First-principles data

At the r2SCAN level, rhombohedral LaAu₄In₃ (#166) shows a permittivity at 633 nm (ε1) of -9.0 and a permittivity at 633 nm (ε2) of 25.

According to r2SCAN+rVV10, orthorhombic RbTmHgTe₃ (#63) has an electron density of states mass of 0.41 m_e, an effective density of conduction states at 300 K of 6.7e+18 per cm³, a distance to the next conduction band of 0.44 eV, a hole mass of 0.41 m_e, a hole density of states mass of 0.64 m_e and an effective density of valence states at 300 K of 1.3e+19 per cm³.

At the r2SCAN level, monoclinic Sc₈Ni₂Au (#12) shows a net magnetic moment of 0.00 μB per atom.

At the r2SCAN level, cubic AuZr₄S₈ (#216) (remark: metallic, and in good metals electrons carry most of the heat) shows a bulk over shear modulus of 2.66, a longitudinal sound speed of 4.65 km/s, a transverse sound speed of 2.33 km/s, a mean sound speed of 2.61 km/s, a Debye temperature of 274 K and a minimum lattice thermal conductivity of 0.64 W/(m K).

At the r2SCAN+rVV10 level, PuHI (P4/nmm) shows a nearest neighbours (Pu–H) of 2.36 Å and a nearest neighbours (H–I) of 3.25 Å.

At the r2SCAN level, SmMnSi (P4/nmm) shows a formation energy of -0.65 eV per atom.

At the r2SCAN+rVV10 level, monoclinic UIrS₄ (#10) shows a mean electron effective mass of 11.00 electron masses.

At the r2SCAN+rVV10 level, K3Dy3US8 (R-3m) shows a net moment without 4f moments of 0.00 μB per formula unit.

According to r2SCAN+rVV10, Ba2CdCl6 (P21/c) has a mean electron effective mass of 0.67 electron masses.

At the r2SCAN+rVV10 level, rhombohedral SrHgAl₂Br₈ (#148) shows a field gradient Vzz (Sr) of -0.181 ×10²¹ V/m², a field gradient's asymmetry (Sr) of 0.00, a quadrupole coupling size (Sr) of 1.34 MHz, a highest NQR line (Sr) of 0.223 MHz, a field gradient Vzz (Al) of -1.90 ×10²¹ V/m² and a field gradient's asymmetry (Al) of 0.00.

At the r2SCAN+rVV10 level, rhombohedral SrZr₄Se₈ (#166) shows a bulk modulus of 39 GPa.

According to r2SCAN, tetragonal Ba₂RuO₅ (#123) has an electrons per atom (filled shells, Ba 5p) of 5.9, a band centre from the Fermi level (filled shells, Ba 5p) of -11.38 eV, an electrons per atom (filled shells, Ru 4d) of 5.4, a band centre from the Fermi level (filled shells, Ru 4d) of -4.93 eV, an electrons per atom (filled shells, O 2p) of 5.0 and a band centre from the Fermi level (filled shells, O 2p) of -2.57 eV.

At the r2SCAN level, tetragonal LaIr₄B₄ (#86) shows a reflectance (450 nm) of 44 %, a reflectance (550 nm) of 47 %, a reflectance (633 nm) of 47 % and a reflectance (650 nm) of 47 %.

According to r2SCAN, Y6Zn2In (Immm) has an electrons per atom (filled shells, In 5p) of 2.8 and a band centre from the Fermi level (filled shells, In 5p) of -1.67 eV.

According to r2SCAN, SrAu8Zn4 (I4/mmm) has a colour CIELAB (L*) of 91, a colour CIELAB (a*) of -1, a colour CIELAB (b*) of 4 and a colour CIELAB (C*) of 4.

At the r2SCAN+rVV10 shifted to the HSE06 gap level, triclinic C₁₃H₉FO₃ (#2) shows a refractive index at long wavelengths of 1.79, an electronic permittivity of 3.19, a refractive index at 589 nm of 1.84, a birefringence at long wavelengths of 0.362, a birefringence at 589 nm of 0.423 and a Abbe number of 18.

According to r2SCAN+U, CaV5O7 (P21/m) has an elastic constant (C46) of 0.2 GPa.

At the r2SCAN level, hexagonal Mn₆Ga₅ (#194) shows a net magnetic moment of 0.00 μB per atom.

According to r2SCAN, Pd5InSe (P4/mmm) has a mean interband ε2 from 800 to 2500 nm of 39.

According to r2SCAN+U, cubic chromium(III) fluoride (#227) has an elastic constant (C11) of 108 GPa, an elastic constant (C12) of 39.8 GPa and an elastic constant (C44) of 50.0 GPa.

According to r2SCAN shifted to the HSE06 gap, monoclinic KCuTiS₃ (#11) has a computed onset above band gap of 0.20 eV, an onset of direct absorption at 10 per μm of 2.00 eV, a direct absorption at 589 nm of 16 per μm and an efficiency of an ideal solar cell 0.5 μm thick by direct absorption of 24.1 %.

At the r2SCAN level, Zr5Ru4Pt (P4/mmm) shows a reflectance (450 nm) of 45 %, a reflectance (550 nm) of 47 %, a reflectance (633 nm) of 50 % and a reflectance (650 nm) of 52 %.

At the r2SCAN level, tetragonal Ca₂MgPt₄Ge₃ (#115) shows a unscreened plasma energy of free electrons of 4.17 eV, a least unscreened plasma energy over polarisations of 3.33 eV, a lowest plasmon of 14.32 eV, a plasmonic quality −ε1/ε2 at 633 nm of 0.77, a sunlight absorbed by an opaque piece of 38 % and a daylight through a 10 nm film of 43 %.

According to r2SCAN, monoclinic LiAu₂Zn₂ (#12) has a states at Fermi level with spin-orbit coupling of 0.25 per eV per atom.